When the (100) surface of AgCu (P4/nmm) (5.7 Å film) is calculated with DFT-HSE06 (remark: doubtful: it includes the strain energy of another functional's geometry), the specific surface energy is 1.1 J/m2.

When the (112̄0) face of ordered In₀.₆Al₀.₄P₀.₈Sb₀.₂ (R3m, #160) (8.3 Å film) is calculated with mBEEF (remark: doubtful: it includes the strain energy of another functional's geometry), the specific surface energy is 0.6 J/m2.

We ran DFT-PBEsol on the (10-11) surface of SrMg2P2O8 (P-3) (7.8 Å film) and found that its specific surface energy is 0.4 J/m2.

We ran DFT-r2SCAN on the (010) surface of RhCo4Pt3 (C2/m) (6.6 Å film) and found that its specific surface energy is 2.2 J/m2.

We ran DFT-PBEsol on the (112̄0) face of RuCoCu₂Al₆ (P3m1, #156) (8.2 Å film) and found that its specific surface energy is 1.7 J/m2.

We ran SevenNet-l3i5 (machine-learned potential) on the (0001) face of Au₃Cu (P6₃/mmc, #194) (11.7 Å film) and found that its specific surface energy is 0.7 J/m2.

We ran SG4 on the (101̄0) face of CaAuSb (P6₃mc, #186) (8.1 Å film) (remark: doubtful: it includes the strain energy of another functional's geometry) and found that its specific surface energy is 0.9 J/m2.

We ran DFT (LDA) on the (110) face of Hf₄CoAg (P4/mmm, #123) (8.9 Å film) (remark: doubtful: it includes the strain energy of another functional's geometry) and found that its specific surface energy is 2.2 J/m2.

When the (001) surface of Bi2O2S (Pnnm) (9.5 Å film) is calculated with DFT-r2SCAN, the specific surface energy is 0.7 J/m2.

We ran PET-OMat-S (machine-learned potential) on the (100) surface of Hf4NiGe (I422) (6.5 Å film) and found that its specific surface energy is 2.0 J/m2.

When the (0001) surface of alpha-Ga2O3 (R-3c) (4.5 Å film) is calculated with DFT-r2SCAN, the specific surface energy is 1.3 J/m2.

We ran PET-OMAD-S (machine-learned potential) on the (010) face of Ti₃V₂C₅ (C2/m, #12) (8.4 Å film) and found that its specific surface energy is 1.7 J/m2.